First-principles data

interstitial H near the interface in model 2 of a-SiO₂ on a-InGaZnO₄, amorphous SiO₂ layer, 1.5 Å away from interface 1, bonded to 1 oxygen atom(s) when the charge is +1 and 1 when it is -1 by HSE06 (remark: one site in one model; one charge is only metastable; the H stays a proton, with its electrons on the stack's own atoms; its depth differs with its charge; this method missed its lab check; includes rebonding) → vertical charge transition level above the VBM of amorphous InGaZnO₄ (charge 0 → +1) 1.36 eV, lattice relaxation energy following the vertical 0 → +1 transition 2.79 eV, 1D configuration coordinate offset ΔQ, charge states +1/0 13.1 amu^½ Å
oxygen vacancy (V_O) close to the interface between amorphous Al₂O₃ and amorphous InGaZnO₄, 1.4 Å deep in the a-Al₂O₃ layer measured from interface 2, bonded to 3 Al by HSE06 (remark: one site in one model; a metastable level; this method missed its lab check; includes rebonding) → vertical charge transition level above the VBM of amorphous InGaZnO₄ (charge 0 → +1) 0.60 eV, lattice relaxation energy following the vertical 0 → +1 transition 2.02 eV, 1D configuration coordinate offset ΔQ, charge states +1/0 7.8 amu^½ Å